When TiMoCN [P4/mmm] (on the lattice of TiZrCN) is calculated with PET-OMAD-S (machine-learned potential), the lowest Γ-point phonon frequency excluding acoustic modes (imaginary reported as negative) is -98.43 cm⁻¹.